DFT results

Calculations on Pt2CuAl (Pmmm) with r2SCAN meta-GGA yield a density of states within about 0.4 eV of the Fermi level of 0.237 states/eV per atom.
Calculations on a neutral V_Ru center (site 2 of 2) in Ti6Ru7Al16 (Fm-3m) (29 atoms/cell) with HSE06 hybrid DFT yield a density of states within about 0.4 eV of the Fermi level of 0.454 states/eV per atom.